Computed values

| Compound | Space group | Case | Method | Lowest optical phonon frequency at Γ (imaginary shown as negative) [1/cm] |
|---|---|---|---|---|
| CdGaAlSSe3 | P1 | +2% biaxial strain in the (001) plane, other dimensions held | r2SCAN | 65.62 |